DFT results

r2SCAN gives a (100)-oriented surface of MnFe5 (space group P2/m) (d_slab = 7.2 Å) a mean density of states in a window of roughly ±0.2 eV centred on EF of 0.758 states/eV per atom, a DOS spin polarization near EF of -36.59 % and a highest spin moment of any atom of 2.973 μ_B.

LDA predicts that a (100)-oriented surface of Hf4AgCu (space group C2/m) (d_slab = 17.0 Å) has a mean density of states in a window of roughly ±0.2 eV centred on EF of 1.086 states/eV per atom.

PBEsol gives TiSi (space group Fm-3m) a mean density of states in a window of roughly ±0.2 eV centred on EF of 0.311 states/eV per atom and a Fermi velocity averaged over the Fermi surface of 3.400 10⁵ m/s.

PBEsol predicts that a (010)-oriented surface of ordered NiGe0.5Si0.5 (space group Pmc21) (d_slab = 5.6 Å) has a mean density of states in a window of roughly ±0.2 eV centred on EF of 0.615 states/eV per atom.

PBE gives a (10-10)-oriented surface of hexagonal rhenium diboride (d_slab = 10.0 Å) a mean density of states in a window of roughly ±0.2 eV centred on EF of 0.269 states/eV per atom.

PBEsol predicts that the (11-20) surface of LaI (space group P63/mmc) (6.0 Å film) has a mean density of states in a window of roughly ±0.2 eV centred on EF of 1.132 states/eV per atom.

PBE gives a (110)-oriented surface of B2 ruthenium monoaluminide (d_slab = 12.5 Å) a mean density of states in a window of roughly ±0.2 eV centred on EF of 0.887 states/eV per atom.

optB88-vdW predicts that the (10-10) surface of ZrTaN2 (space group P-3m1) (7.8 Å film) has a mean density of states in a window of roughly ±0.2 eV centred on EF of 0.511 states/eV per atom.

PW91 predicts that a nanosheet of TaMoS4 (space group Pm) (2-layer stack) has a mean density of states in a window of roughly ±0.2 eV centred on EF of 0.468 states/eV per atom.

LDA gives a (010)-oriented surface of Hf2TaC3 (space group Immm) (d_slab = 9.1 Å) a mean density of states in a window of roughly ±0.2 eV centred on EF of 0.217 states/eV per atom.

LDA gives a sheet of VSnSe4 (space group P2/m) (1 layer) a mean density of states in a window of roughly ±0.2 eV centred on EF of 0.496 states/eV per atom, a DOS spin polarization near EF of 51.88 % and a highest spin moment of any atom of 1.078 μ_B.

PW91 predicts that a (100)-oriented surface of PdNiGeSi (space group Pmn21) (d_slab = 7.0 Å) has a mean density of states in a window of roughly ±0.2 eV centred on EF of 0.387 states/eV per atom.

rev-vdW-DF2 predicts that a (010)-oriented surface of MnP-type PdSn (d_slab = 7.9 Å) has a mean density of states in a window of roughly ±0.2 eV centred on EF of 0.497 states/eV per atom.

RPBE gives the (111) surface of Ag (space group Fm-3m) (9.6 Å film) a mean density of states in a window of roughly ±0.2 eV centred on EF of 0.305 states/eV per atom.

PBEsol gives NiTeSe (space group P3m1) a mean density of states in a window of roughly ±0.2 eV centred on EF of 0.485 states/eV per atom and a Fermi velocity averaged over the Fermi surface of 5.538 10⁵ m/s.

PBEsol predicts that a (100)-oriented surface of WGeSi (space group P4/nmm) (d_slab = 11.4 Å) has a mean density of states in a window of roughly ±0.2 eV centred on EF of 0.526 states/eV per atom.

PBEsol gives a (100)-oriented surface of Y2AlSi2 (space group Immm) (d_slab = 8.1 Å) (remark: doubtful) a mean density of states in a window of roughly ±0.2 eV centred on EF of 0.644 states/eV per atom.

revPBE predicts that a (111) thin film of aluminium (thickness of about 12 Å, with substitution of the outermost Al by Sn) (remark: doubtful: the k-mesh, or the interpolation on it, may be too coarse) has a mean density of states in a window of roughly ±0.2 eV centred on EF of 0.430 states/eV per atom.

LDA predicts that a (110) thin film of tungsten(IV) oxide (thickness of about 10 Å, with substitution of the outermost O by Se) has a mean density of states in a window of roughly ±0.2 eV centred on EF of 0.408 states/eV per atom.

PBEsol gives a (100)-oriented surface of TiW (space group Cmmm) (d_slab = 7.9 Å) a mean density of states in a window of roughly ±0.2 eV centred on EF of 1.257 states/eV per atom.

r2SCAN predicts that a (001)-oriented surface of CaAg (space group Cmcm) (d_slab = 13.7 Å) has a mean density of states in a window of roughly ±0.2 eV centred on EF of 0.616 states/eV per atom.

PBE gives a (111)-oriented surface of fcc ruthenium metal (d_slab = 4.4 Å) a mean density of states in a window of roughly ±0.2 eV centred on EF of 1.450 states/eV per atom.

PBEsol predicts that a (11-20)-oriented surface of HfTaSi2 (space group R-3m) (d_slab = 3.7 Å) has a mean density of states in a window of roughly ±0.2 eV centred on EF of 0.522 states/eV per atom.

RPBE gives a (110) film of NbC (about 13 Å thick, with Ti for the outermost Nb) a mean density of states in a window of roughly ±0.2 eV centred on EF of 0.389 states/eV per atom.

PBEsol predicts that Ti2SnN3Br (space group P4/mmm) has a mean density of states in a window of roughly ±0.2 eV centred on EF of 0.453 states/eV per atom, a Hill-averaged shear modulus GH of 91.07 GPa, a polycrystalline Young's modulus (Hill) of 231.4 GPa, an elastic tensor component C11 of 396.9 GPa, an elastic tensor component C12 of 71.15 GPa and an elastic tensor component C13 of 70.44 GPa.

r2SCAN predicts that Tl2VCS (space group P-6m2) has a mean density of states in a window of roughly ±0.2 eV centred on EF of 0.108 states/eV per atom, a DOS spin polarization near EF of 25.00 % and a highest spin moment of any atom of 1.130 μ_B.

PW91 gives a (10-10)-oriented surface of ZnAl2 (space group P-3m1) (d_slab = 9.7 Å) a mean density of states in a window of roughly ±0.2 eV centred on EF of 0.371 states/eV per atom.

PBEsol predicts that a (100)-oriented surface of BaAl4 (space group I4/mmm) (d_slab = 11.3 Å) has a mean density of states in a window of roughly ±0.2 eV centred on EF of 0.435 states/eV per atom.

PBE gives the (11-20) surface of InAlBi2 (space group R-3m) (8.5 Å film) a mean density of states in a window of roughly ±0.2 eV centred on EF of 0.577 states/eV per atom.

PBE gives a (11-20)-oriented surface of InPb (space group R-3m) (d_slab = 14.0 Å) a mean density of states in a window of roughly ±0.2 eV centred on EF of 0.539 states/eV per atom.

r2SCAN predicts that a (11-20) film of Ca2N (about 9 Å thick) has a mean density of states in a window of roughly ±0.2 eV centred on EF of 0.313 states/eV per atom.

PBEsol gives a (100)-oriented surface of CoFe (space group Cmmm) (d_slab = 4.2 Å) a mean density of states in a window of roughly ±0.2 eV centred on EF of 1.482 states/eV per atom, a DOS spin polarization near EF of -69.47 % and a highest spin moment of any atom of 2.932 μ_B.